| Crystal | Symmetry | Functional | Result |
|---|---|---|---|
| In4Ni2MgY | Amm2 | r2SCAN | worst-axis resistivity scaling figure of merit ρ_0 × λ 21.4 ×10⁻¹⁶ Ω m² |
| Au2PtPd6 | C2/m | r2SCAN | worst-axis resistivity scaling figure of merit ρ_0 × λ 11.2 ×10⁻¹⁶ Ω m²; spin polarization P of the electric current 19 % |
| Au2RhLa3 | C2/m | r2SCAN | worst-axis resistivity scaling figure of merit ρ_0 × λ 23.8 ×10⁻¹⁶ Ω m² |
| AuPt2Pd | R-3m | r2SCAN | worst-axis resistivity scaling figure of merit ρ_0 × λ 9.75 ×10⁻¹⁶ Ω m²; spin polarization P of the electric current 0.0 % |